Computed values

| crystal | symmetry | measured | functional | Tc (anisotropic Eliashberg, r2SCAN) [K] |
|---|---|---|---|---|
| PdH | P6₃mc | PdH (NaCl type, Fm-3m): superconducting temperature = 9 K | anisotropic Eliashberg theory in r²SCAN | 2.4 |
| Au₂Pd | I4/mmm | - | anisotropic Eliashberg theory in r²SCAN | 0.0 |
| Nb4CoCu | P4/mcc | - | anisotropic Eliashberg theory in r²SCAN | 9.3 |
| NiYAsO | P4/nmm | - | anisotropic Eliashberg theory in r²SCAN | 2.2 |
| CdAg₄Ti₃Li₂ | P4/mmm | - | anisotropic Eliashberg theory in r²SCAN | 1.2 |
| Be₂Tc | Fd3̄m | - | anisotropic Eliashberg theory in r²SCAN | 1.8 |
| KPb4S5 | I4/m | - | anisotropic Eliashberg theory in r²SCAN | 6.0 |
| NiSb₃ | Im3̄ | - | anisotropic Eliashberg theory in r²SCAN | 0.5 |
| HfNbSi | Pnma | - | anisotropic Eliashberg theory in r²SCAN | 0.0 |
| Be₂LiP₂ | P3̄m1 | - | anisotropic Eliashberg theory in r²SCAN | 5.2 |
| Zr5Pb3S | P63/mcm | - | anisotropic Eliashberg theory in r²SCAN | 0.0 |
| Y4GaAlSi6 | P-6m2 | - | anisotropic Eliashberg theory in r²SCAN | 7.8 |
| PtLa | Cmcm | - | anisotropic Eliashberg theory in r²SCAN | 0.4 |
| Al₃Be | Pm3̄m | - | anisotropic Eliashberg theory in r²SCAN | 5.2 |
| PbTl₂Sc₆Y₃C₃ | C2/m | - | anisotropic Eliashberg theory in r²SCAN | 0.0 |
| Rh₂GeAs | Pmn2₁ | - | anisotropic Eliashberg theory in r²SCAN | 0.0 |